With r²SCAN, we obtain for rhombohedral Pd<sub>6</sub>PtSi in R-3 a plasma frequency of 3.69 eV, an RMS Fermi velocity of 4.03 ×10⁵ m/s, a ρλ of 16.4 ×10⁻¹⁶ Ω m², a smallest intraband plasma frequency of 3.54 eV, a largest principal plasma frequency of 3.96 eV and a resistivity–mean free path product along the best axis of 15.4 ×10⁻¹⁶ Ω m².
Calculations on tetragonal Ta<sub>2</sub>IrAu in P4/mmm with r²SCAN yield an abs. cross section per particle volume (small sphere in water, 400–700 nm) of 14 μm²/μm³ and an abs. cross section per particle volume (small sphere in water, 700–1350 nm) of 4.9 μm²/μm³.
Calculations on CsLiPb2Cl6 in P1 with r2SCAN+rVV10 yield an energy above the convex hull of 88 meV per atom, an E<sub>coh</sub> of 3.35 eV per atom, a D<sub>calc</sub> of 4.16 g cm⁻³ and an E<sub>form</sub> (SOC) of -1.644 eV per atom.
Calculations on rhombohedral Ba<sub>3</sub>Al<sub>2</sub>(HPO<sub>3</sub>)<sub>6</sub> in R-3 with r²SCAN yield a V<sub>zz</sub> at the Ba nucleus of -10.4 ×10²¹ V/m², a barium electric field gradient (EFG) asymmetry parameter of 0.85, an abs(C<sub>Q</sub>) for Ba of 59.3 MHz and a maximum barium nuclear quadrupole resonance (NQR) frequency of 33.0 MHz.